First-principles data

Ti2CN (I41/amd), Mn on C's site, an ordered alloy
functional: r²SCAN
remark: not checked against measurements
heat of solution of manganese (references: bulk Mn, diamond-phase carbon): 6.39 eV

Ta5N6 (P63/mcm), interstitial In
functional: r²SCAN
remark: not checked against measurements; the ideal crystal is unstable in this method; it pushes an atom of Ta off its site
E_sol(In) vs. bulk In: 4.64 eV

aluminum (Al) (Fm-3m, no. 225), substitutional antimony
functional: optB86b-vdW on r2SCAN geometries
remark: not checked against measurements
E_sol(Sb) vs. bulk Sb: 1.14 eV

tantalum nitride (TaN) (P-62m, no. 189), iodine interstitial, ground-state site, I source gas: I2
functional: RPBE on rescaled r2SCAN geometries
remark: not checked against measurements; the small cell strains the interstitial, raising its energy
energy of solution ΔE_sol (ZPE not included): 12.31 eV
zero-point-corrected dissolution energy (zero-point term from r²SCAN): 12.35 eV

ruthenium aluminide (RuAl) (Pm-3m, no. 221), bromine interstitial, ground-state site, Br next to 2 Al and 4 Ru, Al displaced from lattice positions, reference Br₂(g)
functional: r²SCAN
remark: not checked against measurements; the small cell strains the interstitial, raising its energy
energy of solution ΔE_sol (ZPE not included): 6.93 eV
E_sol (with ZPE): 6.97 eV

tantalum diboride (TaB₂) (P6/mmm, no. 191), substitutional potassium impurity at the tantalum site
functional: optB86b-vdW on r2SCAN geometries
remark: not checked against measurements
defect formation energy of dissolved K, chemical potentials fixed by bulk K and bulk Ta: 4.15 eV

tantalum hemicarbide (Ta₂C) (P-3m1, no. 164), rhenium interstitial
functional: optB86b-vdW on r2SCAN geometries
remark: not checked against measurements
E_sol(Re) vs. bulk Re: 7.09 eV

Bi atom dissolved interstitially in amorphous WSi₂, relaxed from the largest voids, site-averaged
functional: PBEsol on r2SCAN geometries
remark: not checked against measurements; a learned potential made the glass
E_sol vs. bulk Bi: 2.29 eV